brookite TiO2 with 1 Al for Ti and 1 Cl for O in 16 formula units, lowest arrangement found, stress-free, space group P1 by r²SCAN+rVV10 (remark: not checked against measurements; the brookite cell's phonons weren't tested) => shortest lattice constant 5.124 Å, middle lattice constant 5.479 Å, longest lattice constant 9.205 Å, volume per formula unit 32.29 Å³, largest displacement from an ideal site 0.38 Å